First-principles data

Crystal & Case & Method & Electronic density of states near the Fermi level (within about 0.2 eV) [states/eV per atom] \\
\hline
Ta-Al compound Ta2Al3 & film with its surfaces parallel to the (100) planes, thickness ~9 Å, Cu replacing the outermost Al atoms & hybrid DFT (HSE06) & 0.305 \\